hydroxylated α-Al₂O₃(0001) termination with 15.3 μ-OH/nm², C atom (in C4H10AlO4; bonded to 3 H and Al) of the adsorbed product of the step O-AlMe(OiPr)* + O3 → O-AlMe(OCMe2-OOOH)* (earlier: AlMe2(OiPr) monomer binds at O-H and loses Me as CH4), θ = 0.73 nm⁻² by PBEsol ΔSCF on r2SCAN+rVV10 geometries (remark: its lab check passed, but had no case like this; the product may have lower forms) -> core-level C 1s binding energy (from the vacuum level of the adsorbate-free surface, calibrated to one measured line) 287.43 eV
Rh in place of one Zr atom 1.1 Å below the Si-terminated ZrSi2(021) surface, axes c < a < b by BEEF-vdW on rescaled rev-vdW-DF2 geometries (remark: the same calculation in rev-vdW-DF2 missed its lab check on pure metals) -> substitution energy (Rh taken from solid Rh, Zr returned to solid Zr) 0.95 eV, segregation energy (from the like site 4.6 Å deep, negative if this site is favored) -1.41 eV
AlN(10-10), with one OH on each top Al and one H on each top N, band of the rock of CH3 bonded to N (the highest in wavenumber of 3 such; 3 modes per cell) at the reacting site after the step O-H* + Hf(NMe2)4 → O-Hf(NMe2)3* + HNMe2, 0.9 nm² cell by DFT-PBEsol (remark: not checked against measurements; the product may have lower forms) -> infrared intensity (per cell, field normal to the surface) 14 km/mol
Ge-doped GaP (F-43m, 7.7×10²⁰ cm⁻³, 3.12% of P sites substituted), neutral dopants arranged periodically, fixed undoped r2SCAN cell, without spin-orbit interaction by HSE06 on r2SCAN geometries (remark: not checked against measurements) -> shift on doping of the lowest level into which the valence band edge splits -0.597 eV, spectral weight of the lowest level into which the valence band edge splits 14 %, shift on doping of the second-lowest level into which the valence band edge splits 0.228 eV, spectral weight of the second-lowest level into which the valence band edge splits 85 %
amorphous gallium-zinc oxide (1:1 Ga:Zn), Ga atom (with a share of the trapped electrons; neighbours O at 1.91, 1.92 and 1.99 Å; nearest metal Zn at 2.53 Å; 1.58 Å from the defect) at an O vacancy with one H 2.5 Å away (charge -1; as H on metal; the missing O was bonded to 1 Ga and 2 Zn; the metals nearest to the vacant site are Ga at 1.6 Å, Zn at 1.7 Å, Zn at 2.2 Å, Ga at 2.9 Å and Ga at 3.3 Å) by DFT-r2SCAN (remark: a learned potential made the glass; metals trap two of the electrons) -> gain of s electrons in the atom's sphere (relative to the same atom without the defect) 0.10
Si(OH)₃-Si(GeH₃)₃/HF₂⁻ etch reaction (SiGe cluster model, Si-Si bond breaking, aqueous), associative attack at 1 molar etchant, with 3 more water molecules included explicitly by r2SCAN-D4/SMD//B3LYP-D4 (remark: this method missed its lab check) -> Gibbs energy barrier at 25 °C (largest rise from the reactants or any minimum reached first) 47.1 kJ/mol, log10 of the Eyring rate per bond in s⁻¹ (25 °C, 1 mol/L of etchant) 4.5
low-cristobalite SiO₂(101) with 4.9 single silanol groups per square nanometre, reaction O-Co(iPr-amd)* + H2O → O-Co(OH)* + HiPr-amd (co-reactant's ligand exchange; following O-H* + Co(iPr-amd)2 → O-Co(iPr-amd)* + HiPr-amd; the grafted Co is bonded to one O and one OH of the surface; iPr-amd = N,N'-diisopropylacetamidinato), surface cell area 1.63 nm² by rev-vdW-DF2//r2SCAN+rVV10 (remark: r2SCAN+rVV10 missed its lab check on barriers; a lower path may exist; the reference surface isn't in its lowest form; the reference surface relaxed to a lower form) -> activation barrier (from the adsorbed state) 0.32 eV, transition-state energy (relative to the separated reactants) -0.43 eV, reverse barrier (from the adsorbed products) 0.39 eV, overall barrier (largest rise from any state to a later one, desorption included) 1.56 eV
clean Pd(111) single-crystal surface, ordered monolayer of the phosphonic acid C10H6F17O3P (R-PO(OH)2 → RPO3H* + ½ H2, R = 1H,1H,2H,2H-perfluorodecyl), grafting density 3.05 molecules/nm², 1 per simulation cell by r2SCAN+rVV10 on rev-vdW-DF2 geometries (remark: not checked against measurements; r2SCAN+rVV10's magnetism here may be an artefact) -> reaction energy per molecule (from the uncoated surface and the gas, negative if favourable) -2.10 eV, work function of the uncoated surface 5.34 eV
O-deficient, Ca-doped monoclinic Hf₀.₇₅Zr₀.₂₅O₂ (P21/c), 3.12% of cation sites holding Ca and 1.56% of O sites empty for charge neutrality, σ = 0, single SQS configuration, Hf₂₃Zr₈CaO₆₃ by DFT (LDA) -> mean static permittivity (at fixed strain) 17.7, lowest principal static permittivity (at fixed strain) 14.6, middle principal static permittivity (at fixed strain) 18.5, highest principal static permittivity (at fixed strain) 20.0
trimolybdenum silicide (Mo₃Si) [Pm-3n, no. 223], free-standing [100] NW (diameter 0.78 nm), 16 atoms/cell, cell formula Mo₁₂Si₄ by RPBE on rescaled r2SCAN geometries -> largest atomic magnetic moment 0.37 μB, lowest atomic magnetic moment (negative if opposed to the largest) -0.08 μB, net sum of the atomic magnetic moments (per 16-atom cell) 1.86 μB
m-zirconium dioxide, Ga–F defect pair (Ga_Zr–Fᵢ), charge state -2, at the O site coordinated by 3 Zr at 2.05–2.16 Å by DFT-r2SCAN -> Bader charge of O (one atom 2.9 Å from the defect's centre) -1.32 e, Bader charge of O (one atom 3.1 Å from the defect's centre) -1.34 e, Bader charge of O (one atom 3.2 Å from the defect's centre) -1.29 e, Bader charge of O (one atom 3.3 Å from the defect's centre) -1.29 e, Bader charge of Zr (one atom 3.5 Å from the defect's centre) 2.68 e, Bader charge of O (one atom 3.5 Å from the defect's centre) -1.28 e
a single Sn adatom on monolayer WSe2 by DFT-PBEsol (remark: the same calculation in r2SCAN+rVV10 missed its lab check on barriers) -> hopping diffusion barrier in the easiest direction 0.216 eV